rev-vdW-DF2 run on reaction of adsorbed N,N'-dimethylacetamidinate with adsorbed H2O to give adsorbed N,N'-dimethylacetamidine and adsorbed OH on Ru(10-15), HMe-amd: N,N'-dimethylacetamidine, Me-amd: N,N'-dimethylacetamidinate (remark: not checked against measurements) finished: ΔEr (each adsorbed species calculated separately) = -0.43 eV
optB88-vdW//rev-vdW-DF2 run on splitting of chemisorbed Rh(CH2CHCH2) into a rhodium adatom and adsorbed CH2CHCH2 on Rh(211) (remark: this method puts whole depositions too far uphill) finished: ΔEr (each adsorbed species calculated separately) = -0.18 eV
RPBE//rev-vdW-DF2 run on CH3N(CH2)CHCHNCH3(ads) → CH3N(CH)CHCHNCH3(ads) + H(ads) on CoSi(100) with mixed Co/Si termination (remark: not checked against measurements) finished: ΔEr (each adsorbed species calculated separately) = -0.05 eV
r²SCAN+rVV10//rev-vdW-DF2 run on SiH2Cl* decomposition to SiHCl* + H* on the Si termination of C49-TiSi2(021) in the a < c < b cell setting (remark: not checked against measurements) finished: ΔEr (each adsorbed species calculated separately) = -0.27 eV
rev-vdW-DF2 run on CH3NH* dissociation to CH3N* and H* on NiSi(010) with mixed Ni/Si termination (indexed with b < a < c) (remark: not checked against measurements) finished: ΔEr (each adsorbed species calculated separately) = -0.27 eV
optB88-vdW//r²SCAN+rVV10 run on amorphous HfO2 with 6.7 OH per nm², reaction [C4H9S]* + HfI4 → I* + [C4H9S]HfI3 at a full inhibitor layer of butanethiol (bound by BuSH + OH* → C4H9S* + H2O; 3.3 per nm²), 1.19 nm² cell (remark: not checked against measurements; one patch of a glass that a learned potential made) finished: ΔE_rxn (separated reactants → separated products) = 0.15 eV
RPBE//rev-vdW-DF2 run on N(CH3)2 group transfer from adsorbed Al(N(CH3)2)Cl2 to the Al-terminated Al3Ta(110) surface leaving adsorbed AlCl2 (remark: this method puts whole depositions too far uphill) finished: ΔEr (each adsorbed species calculated separately) = 0.51 eV
r²SCAN+rVV10 run on TiN(111) covered by a complete O layer continuing the N sublattice, with H on one third of the O atoms, reaction O-H* + MoCp2H2 → O-MoH(C5H5)2* + H2 (MoCp2H2 = bis(cyclopentadienyl)dihydridomolybdenum), cell footprint 0.93 nm² (remark: not checked against measurements) finished: ΔE_rxn (separated reactants → separated products) = 0.71 eV
RPBE//rev-vdW-DF2 run on surface reaction H2O_ads → OH_ads + H_ads on Ir(111) with 5.8 × 10¹⁴ cm⁻² of preadsorbed O, 1.03 nm² of surface per periodic cell (remark: not checked against measurements) finished: ΔEr (each adsorbed species calculated separately) = 0.53 eV
r²SCAN+rVV10//rev-vdW-DF2 run on CHCH(O)CHCHC* dissociation into CCHCHCHO* and CH* on W(110) (remark: not checked against measurements) finished: ΔEr (each adsorbed species calculated separately) = -1.15 eV
optB88-vdW//rev-vdW-DF2 run on surface reaction NH3(ads) + F(ads) → NH2(ads) + HF(ads) on Mo(321) (remark: not checked against measurements) finished: ΔEr (each adsorbed species calculated separately) = 0.89 eV
HSE06-D3(BJ)//r²SCAN+rVV10 run on non-crystalline SiO2 with 4.1 surface OH groups per square nanometer, reaction Ru(acac)2(CO)2 → Ru(acac)2(CO)* + CO (Ru(acac)2(CO)2 = bis(acetylacetonato)dicarbonylruthenium) at a full inhibitor layer of (dimethylamino)trimethylsilane (bound by SiMe3(NMe2) + H* → SiC3H9* + C2H7N; 2.8 per nm²), less one molecule per cell,, cell footprint 1.45 nm² (remark: not checked against measurements; one patch of a glass that a learned potential made; the slab has a lower form) finished: ΔEr for forming the adsorbed products from the non-interacting reactants = 0.75 eV, ΔE_rxn (separated reactants → separated products) = 0.90 eV
optB88-vdW//rev-vdW-DF2 run on splitting of chemisorbed SiF2I2 into adsorbed SiFI2 and a fluorine adatom on Si-terminated MoSi2(112) with the tetragonal structure (remark: not checked against measurements) finished: ΔEr (each adsorbed species calculated separately) = -1.22 eV
r²SCAN+rVV10 run on a-SiO2 (1 OH per 6 Si, Si36O75H6 supercell), reaction Si-OH + HCl → Si-Cl + H2O of one molecule with one Si-OH bond, averaged over 3 representative bonds (remark: this method missed its lab check on reaction energies; the glass is a bond-switching model) finished: final-state energy relative to the free reactant molecule and pristine glass (by-product in the gas phase, negative if exoergic) = 0.33 eV
optB88-vdW//rev-vdW-DF2 run on surface reaction CH3C(C)CH(a) → CH3CC(a) + CH(a) over Al-terminated TiAl(110) (γ phase) (remark: not checked against measurements) finished: ΔEr (each adsorbed species calculated separately) = -0.39 eV
r²SCAN+rVV10 run on hydroxylated (-111) surface of monoclinic ZrO2, with 4.5 bridging OH groups per nm², reaction [C6H6N]* + Ru(tmm)(CO)3 → [C6H6N]Ru(tmm)(CO)2* + CO (Ru(tmm)(CO)3 = tricarbonyl(trimethylenemethane)ruthenium) at a full inhibitor layer of aniline (bound by aniline + OH* → C6H6N* + H2O; 2.3 per nm²), cell footprint 1.33 nm² (remark: not checked against measurements) finished: ΔEr for forming the adsorbed products from the non-interacting reactants = 0.71 eV
HSE06-D3(BJ)//r²SCAN+rVV10 run on adsorbate-free α-Al2O3(0001) surface, reaction CCTBA → CO* + C11H10Co2O5* (dissociative adsorption), cell cross-section 1.37 nm² parallel to the surface (remark: not checked against measurements) finished: reaction energy relative to the separated reactants = -0.43 eV, energy of reaction from isolated reactants to product, at the best site identified = -1.14 eV
ωB97M-V//r²SCAN+rVV10 run on silicon (100)-(2×1) with a single hydrogen on each dimer atom, etch step F2(g) → F (on a further Si and a further Si) + F (on the site's own Si), with the surface's Si-Si and Si-Ge parted (the first reaction of F2 near the Si-Ge back bond of (*Ge)2(*GeH)SiH; Ge in place of three of the site's Si neighbours), simulation cell with a 1.18 nm² cross-section parallel to the surface (remark: not checked against measurements) finished: reaction energy from the separated reactants to the product = -5.95 eV
rev-vdW-DF2 run on the reaction AlH(acac)* → Al(acac)* + H* on Al/Rh-terminated RhAl(110), acac: acetylacetonate (remark: this method puts whole depositions too far uphill) finished: ΔEr (each adsorbed species calculated separately) = -0.04 eV
r²SCAN+rVV10//rev-vdW-DF2 run on CH3CH* → CH3* + CH* step on ruthenium/silicon-terminated CsCl-type RuSi(110) (remark: not checked against measurements) finished: ΔEr (each adsorbed species calculated separately) = 0.39 eV
RPBE//rev-vdW-DF2 run on reaction HfBr* → Hf* + Br* on Si-terminated HfSi(210) (axes b < c < a) (remark: this method puts whole depositions too far uphill) finished: ΔEr (each adsorbed species calculated separately) = 0.96 eV
RPBE//rev-vdW-DF2 run on reaction CH3CH2CH2(a) → CH3CHCH2(a) + H(a) on PtSi(011), Si termination, b < a < c axis convention (remark: not checked against measurements) finished: ΔEr (each adsorbed species calculated separately) = -0.08 eV
r²SCAN+rVV10//rev-vdW-DF2 run on the reaction CH3N(CH)CH2* → CH3NCH2* + CH* on Al-terminated RuAl(100) (remark: not checked against measurements) finished: ΔEr (each adsorbed species calculated separately) = 0.53 eV
RPBE//rev-vdW-DF2 run on surface reaction Sc(CH3)Br2_ads → ScBr2_ads + CH3_ads at the Al/Sc-terminated (111) surface of Al3Sc (remark: this method puts whole depositions too far uphill) finished: ΔEr (each adsorbed species calculated separately) = 0.10 eV
RPBE//r²SCAN+rVV10 run on Si(001) 2×1 surface, H-terminated away from the reaction site, with one Sb atom in the nearest top-layer site of the same kind not bonded to the reaction site, reaction Cl* + H* → HCl(g) (recombinative desorption) at neighbouring atoms of two dimers in one row (Si-Cl and Si-H), Sb with no H attached, in-plane cell area 2.36 nm2 (remark: not checked against measurements) finished: energy change of reaction, final state = separated products = 2.75 eV, energy of reaction to the adsorbed products (desorption not included) = 2.88 eV, energy required to desorb the gaseous product = -0.13 eV
r²SCAN+rVV10 run on amorphous RuO2 film on Ru(0001) bearing 3.8 OH/nm² (model of the native oxide on Ru), reaction [C4H12NSi]* + Ru(tmm)(CO)3 → [C4H12NSi]Ru(tmm)(CO)2* + CO (Ru(tmm)(CO)3 = tricarbonyl(trimethylenemethane)ruthenium) at a full inhibitor layer of bis(dimethylamino)dimethylsilane (bound by SiMe2(NMe2)2 + H* → SiC4H12N* + C2H7N; 1.9 per nm²), less one molecule per cell,, cell footprint 1.57 nm² (remark: not checked against measurements; one patch of a glass that a learned potential made) finished: ΔEr for forming the adsorbed products from the non-interacting reactants = 0.75 eV
rev-vdW-DF2 run on the reaction Co(CH3C(O)CHC(CH2)O)(acac)2* → Co(acac)2* + CH3C(O)CHC(CH2)O* on Si-terminated CoSi2(111), acac: acetylacetonate (remark: this method puts whole depositions too far uphill) finished: ΔEr (each adsorbed species calculated separately) = -0.67 eV
r²SCAN+rVV10//rev-vdW-DF2 run on SiH3Cl* → SiH2Cl* + H* on the Si-terminated NbSi2(10-12) surface (remark: not checked against measurements) finished: ΔEr (each adsorbed species calculated separately) = -0.57 eV
r²SCAN+rVV10//rev-vdW-DF2 run on decomposition of adsorbed SiO to O and Si adatoms over nickel-terminated delta-Ni2Si(100) (lattice constants ordered b < a < c) (remark: not checked against measurements; the surface itself rearranges) finished: ΔEr (each adsorbed species calculated separately) = 0.26 eV
r²SCAN+rVV10//rev-vdW-DF2 run on the reaction AlH2Cl* → AlHCl* + H* on Al/Ir-terminated IrAl(110) (remark: this method puts whole depositions too far uphill; a bond is so stretched that an adsorbate may be little more than its pieces) finished: ΔEr (each adsorbed species calculated separately) = -0.22 eV
HSE06-D3(BJ)//r²SCAN+rVV10 with a CCSD(T) cluster correction run on otherwise H-saturated Si(110), reaction GeH3* + H* → GeH2* + H2(g) (elimination from an adsorbed fragment; the group's H leaves with the other site's H) at two bonded surface atoms (Ge-GeH3 and Ge-H), cell cross-section 1.25 nm² parallel to the surface (remark: not checked against measurements; the path's product lies well above the lowest) finished: energy change of reaction, final state = separated products = 2.05 eV, energy of reaction to the adsorbed products (desorption not included) = 1.98 eV, energy required to desorb the gaseous product = 0.07 eV
r²SCAN+rVV10 run on amorphous Si3N4 functionalized with NH2 (4.3/nm²) and NH (4.3/nm²), etch step (*N)2(*NH)SiF + HF(g) → (*N)2SiF2 + *NH2 (HF breaking the Si-N back bond (to *NH), with a neighbouring group of the surface as the proton's relay), cleavage of the 1.70 Å bond of the Si initially coordinated by F at 1.61 Å and N at 1.70, 1.78 and 1.82 Å, cell area 1.16 nm² (remark: not checked against measurements; one patch of a glass that a learned potential made; one site of one small amorphous model; other bonds change too; the surface is metastable, as it has a lower form) finished: ΔEr for the best of the sites examined (separated reactants to product) = 1.04 eV